Simulation summary

compound  symmetry  system  functional  remark  result  expt.
HfSi7C8  No. 156  -  DFT-PBE  -  energy of formation -0.19 eV per atom  -
W6Mo  Fmmm  +2% biaxial strain in the (010) plane, other dimensions held  DFT (r2SCAN)  -  density of states within about 0.2 eV of the Fermi level 0.448 states/eV per atom; energy relative to the unstrained cell 27.56 meV/atom; mean in-plane stress, positive in tension 13.37 GPa  -
TaO2F (tantalum dioxide fluoride)  No. 123  -  rSCAN  -  theoretical smallest direct gap 2.967 eV  TaO2F (Pm-3m): optical gap = 4.1 eV (powder, diffuse reflectance)
NbWO4  No. 113  -  DFT (r2SCAN)  -  density of states within about 0.4 eV of the Fermi level 0.339 states/eV per atom  -
Zr2PbSnO6  No. 25  -  DFT (r2SCAN)  -  mean electron mass 0.36 electron masses  -
ordered HfS1.5Se0.5  No. 44  -  LAK  doubtful: it includes the strain energy of another functional's geometry  energy of formation -1.50 eV per atom  -
In3Al3P2As4  Cm  -  HSE06@PBE  -  theoretical band gap 1.65 eV  -
PdMn3N antiperovskite  -  spins alternating (111) planes  DFT-PBE  doubtful  net moment 0.00 μB per atom  -
B2 titanium monoaluminide  -  -  TPSS  -  density of states within about 0.2 eV of the Fermi level 1.084 states/eV per atom; mean Fermi velocity 2.827 10⁵ m/s  -
SnCu2Au  No. 187  -  DFT-PBEsol  -  lattice constant a 4.056 Å; lattice constant c 4.850 Å; density 10.64 g/cm³; mean distance to the nearest neighbour 2.526 Å  -
Li4TeSeO8  No. 38  +3% biaxial strain in the (001) plane, other dimensions held  HSE06@PBE  -  theoretical band gap 4.36 eV  -
SnSeTe  -  nanosheet  hybrid DFT (HSE06)  doubtful: this k-mesh is coarse for a metal  work function 5.56 eV  -